First-principles data

optPBE-vdW predicts that a neutral Sc vacancy in ScAl4N5 (I-4m2) (50-atom cell, from the pure elements) (remark: doubtful: it includes the strain energy of another functional's geometry) has a formation enthalpy of 8.3 eV.

AM05 gives the neutral V_Ru defect (next to 6 Al and 2 Ga) in Ru3GaAl2 (Cmmm) (24-atom supercell, referenced to the pure elements) (remark: doubtful: it includes the strain energy of another functional's geometry) a formation enthalpy of 1.7 eV.